Computed values

Crystal & Symmetry & Case & Functional & εs \\
\hline
cristobalite-type PNO & I2_12_12_1, #24 & -0.8% uniaxial strain parallel to [100] & PBEsol & 6.4 \\